Crystal	Case	Theory	Remark	Result
interstitial H near Si3N4-covered polar faces of GaN	3.7 Å from interface 1 on the GaN side, Ga-polar GaN(0001)/Si3N4, bound to 1 N in the +1 charge state and 2 Ga in the -1 state	HSE06	one site in one model; one charge is only metastable; the H stays a proton, with its electrons on the stack's own atoms; this method missed its lab check	transition level above valence band of GaN (+1/0) 3.27 eV; transition level below conduction band of GaN (+1/0) -0.06 eV; transition level above valence band of amorphous Si3N4 (+1/0) 2.71 eV; transition level below conduction band of amorphous Si3N4 (+1/0) 1.73 eV
an N vacancy with added H near the interface of SiO2 on GaN(1-100)	0.5 Å into the GaN from interface 1	HISS	one site in one model; the passivant doesn't stay bonded at the defect; includes a wider rearrangement of the stack; its depth differs with its charge; the same calculation in HSE06 missed its lab check	transition level above valence band of GaN (+4/+2) 1.22 eV
V_O–H complex near the Al2O3/GaN(0001) interface	1.1 Å into amorphous Al2O3 from interface 1 (Ga face, (0001), of GaN)	r2SCAN	one site in one model; one charge is only metastable; includes a wider rearrangement of the stack; the same calculation in HSE06 missed its lab check	transition level above valence band of GaN (+1/0) 3.13 eV